Simulation summary

formula & symmetry & theory & result \\
\hline
Mg3Si4O10(OH)2 & P-1 & r²SCAN+rVV10 & exfoliation energy (E$_{exf}$) 15.7 meV/Å^2; per-atom exfoliation energy 18 meV/atom; monolayer IP 8.47 eV; 1L electron affinity 2.19 eV; layer thickness between outermost atomic planes 6.53 angstrom \\
Br4 I1 Pd1 & P$\bar{1}$ & r²SCAN+rVV10 & exfoliation energy (E$_{exf}$) 10.6 meV/Å^2; per-atom exfoliation energy 42 meV/atom; exfoliation energy from a more stable stacking 11.8 meV/Å^2; monolayer IP 6.10 eV \\
Pt1 Rh1 Te4 & P2/m & r²SCAN+rVV10 & exfoliation energy (E$_{exf}$) 41.6 meV/Å^2; per-atom exfoliation energy 192 meV/atom; density of states D(E$_{F}$) of the free-standing layer 0.39 per eV per atom; work function W of the 2D sheet 5.14 eV; layer thickness between outermost atomic planes 2.96 angstrom \\
Ca1 F10 Te2 & C2/c & r²SCAN+rVV10 & exfoliation energy (E$_{exf}$) 19.4 meV/Å^2; per-atom exfoliation energy 32 meV/atom; exfoliation energy of the unrelaxed monolayer 28.0 meV/Å^2 \\
Br2 Cl2 Nb1 O1 Rb1 & C2 & r²SCAN+rVV10 & exfoliation energy (E$_{exf}$) 11.8 meV/Å^2; per-atom exfoliation energy 51 meV/atom; exfoliation energy from a more stable stacking 13.3 meV/Å^2; monolayer IP 7.63 eV; 1L electron affinity 5.27 eV \\
C$_{16}$H$_{6}$O$_{8}$Pb$_{2}$ & C2/m & r²SCAN+rVV10 & exfoliation energy (E$_{exf}$) 27.9 meV/Å^2; per-atom exfoliation energy 32 meV/atom; exfoliation energy of the unrelaxed monolayer 33.5 meV/Å^2; monolayer IP 5.09 eV \\
S8 Ti5 & Pm & r²SCAN+rVV10 & exfoliation energy (E$_{exf}$) 22.7 meV/Å^2; per-atom exfoliation energy 35 meV/atom; density of states D(E$_{F}$) of the free-standing layer 0.44 per eV per atom; vacuum level difference between the two sides of the monolayer 0.12 eV; layer thickness between outermost atomic planes 8.66 angstrom \\
GeBi2Po4 & R-3m & r²SCAN+rVV10 & exfoliation energy (E$_{exf}$) 24.7 meV/Å^2; per-atom exfoliation energy 60 meV/atom; monolayer IP 4.82 eV \\
NiPd3Te8 & C2/m & r²SCAN+rVV10 & exfoliation energy (E$_{exf}$) 38.5 meV/Å^2; per-atom exfoliation energy 178 meV/atom; monolayer IP 4.61 eV \\
S6 Te2 Zr1 & C2/m & r²SCAN+rVV10 & exfoliation energy (E$_{exf}$) 16.3 meV/Å^2; per-atom exfoliation energy 67 meV/atom; exfoliation energy from a more stable stacking 17.3 meV/Å^2 \\
In1 Sb1 Te3 & R3m & r²SCAN+rVV10 & exfoliation energy (E$_{exf}$) 19.4 meV/Å^2; per-atom exfoliation energy 62 meV/atom; vacuum level difference between the two sides of the monolayer 0.47 eV \\
As1 Pt1 Se4 & C2/m & r²SCAN+rVV10 & exfoliation energy (E$_{exf}$) 21.4 meV/Å^2; per-atom exfoliation energy 82 meV/atom; exfoliation energy from a more stable stacking 22.7 meV/Å^2; density of states D(E$_{F}$) of the free-standing layer 0.47 per eV per atom; work function W of the 2D sheet 5.16 eV \\
Mn1 Sn1 Te4 & P2/m & r²SCAN+rVV10 & exfoliation energy (E$_{exf}$) 20.4 meV/Å^2; per-atom exfoliation energy 96 meV/atom; exfoliation energy from a more stable stacking 22.4 meV/Å^2; density of states D(E$_{F}$) of the free-standing layer 0.35 per eV per atom; work function W of the 2D sheet 5.13 eV \\
Hf1 Se4 Te1 & C2/m & r²SCAN+rVV10 & exfoliation energy (E$_{exf}$) 17.9 meV/Å^2; per-atom exfoliation energy 78 meV/atom; monolayer IP 5.80 eV; 1L electron affinity 4.57 eV \\
Co1 Mn1 Ni1 Te3 & P2$_{1}$/m & r²SCAN+rVV10 & exfoliation energy (E$_{exf}$) 23.5 meV/Å^2; per-atom exfoliation energy 79 meV/atom; density of states D(E$_{F}$) of the free-standing layer 0.29 per eV per atom; work function W of the 2D sheet 4.82 eV; net magnetisation M of the isolated layer 0.99 μB per formula unit \\
S4 Sn3 & R$\bar{3}$m & r²SCAN+rVV10 & exfoliation energy (E$_{exf}$) 19.7 meV/Å^2; per-atom exfoliation energy 37 meV/atom; density of states D(E$_{F}$) of the free-standing layer 0.35 per eV per atom; work function W of the 2D sheet 5.47 eV; layer thickness between outermost atomic planes 9.60 angstrom \\
In2 Mg2 S4 Se1 & P$\bar{3}$m1 & r²SCAN+rVV10 & exfoliation energy (E$_{exf}$) 16.3 meV/Å^2; per-atom exfoliation energy 24 meV/atom; monolayer IP 5.37 eV; 1L electron affinity 4.20 eV; layer thickness between outermost atomic planes 12.74 angstrom \\
P2 Pd3 S2 Se6 & P$\bar{3}$m1 & r²SCAN+rVV10 & exfoliation energy (E$_{exf}$) 24.6 meV/Å^2; per-atom exfoliation energy 84 meV/atom; monolayer IP 6.37 eV; 1L electron affinity 4.77 eV \\
Bi1 Se6 Ti2 & C2/m & r²SCAN+rVV10 & exfoliation energy (E$_{exf}$) 18.5 meV/Å^2; per-atom exfoliation energy 75 meV/atom; exfoliation energy from a more stable stacking 20.5 meV/Å^2; density of states D(E$_{F}$) of the free-standing layer 0.27 per eV per atom; work function W of the 2D sheet 6.00 eV \\
SnH$_{5}$C$_{2}$PO$_{3}$ & Cc & r²SCAN+rVV10 & exfoliation energy (E$_{exf}$) 12.1 meV/Å^2; per-atom exfoliation energy 15 meV/atom; monolayer IP 5.68 eV \\
Au1 Br4 Li1 & P2$_{1}$/c & r²SCAN+rVV10 & exfoliation energy (E$_{exf}$) 12.9 meV/Å^2; per-atom exfoliation energy 57 meV/atom; monolayer IP 7.20 eV \\
C$_{30}$H$_{20}$Co$_{2}$N$_{6}$O$_{8}$ & P$\bar{1}$ & r²SCAN+rVV10 & exfoliation energy (E$_{exf}$) 15.1 meV/Å^2; per-atom exfoliation energy 18 meV/atom; monolayer IP 3.81 eV; 1L electron affinity 2.38 eV \\
Al1 Au1 S2 & Pccm & r²SCAN+rVV10 & exfoliation energy (E$_{exf}$) 17.7 meV/Å^2; per-atom exfoliation energy 86 meV/atom; exfoliation energy from a more stable stacking 20.7 meV/Å^2 \\
Br1 Se1 Sr1 Tl1 & R3m & r²SCAN+rVV10 & exfoliation energy (E$_{exf}$) 20.1 meV/Å^2; per-atom exfoliation energy 85 meV/atom; exfoliation energy of the unrelaxed monolayer 24.6 meV/Å^2; exfoliation energy from a more stable stacking 21.0 meV/Å^2 \\